Within optB88-vdW on rev-vdW-DF2 geometries, an ordered monolayer of the phosphonic acid C6H7O3P (R-PO(OH)2 → RPO3* + H2, R = phenyl) on bare Co(0001) (3.17 molecules per nm², 1 per cell) (remark: not checked against measurements; uncertain by about 0.2 μB) is found to have an adsorbate-induced shift in the spin moment of the FM slab of 0.3 μB per molecule.